Task: estimate the r²SCAN result for L10 CoNi (P = 10 GPa) (remark: without LO-TO splitting).
Answer: ω$_{max}$(Γ) 301 1/cm

Q: What does LDA give for Pt$_3$Se$_8$Zr in P2/m, No. 10 (-0.8% (001) biaxial strain)?
A: The density of states N(E) averaged over approximately E$_F$ ± 0.4 eV is 0.278 states/eV per atom.